threefold-coordinated Ga with a dangling bond, bonded to two Sb and one O, near the interface of Al2O3 on the Ga-terminated GaSb(001) surface, 0.2 Å into the GaSb from interface 1, the upper cation-terminated (001) face of GaSb against Al2O3, total charge 0, reaction: Ga• + H2O → Ga-OH + H by r²SCAN+rVV10 (remark: one path at one site in one model; the released atom ends up bonded, not free; the reactants have a lower arrangement; not checked against measurements) -> IS energy referenced to the separated reactants, neutral dangling bond and gas-phase H2O -0.14 eV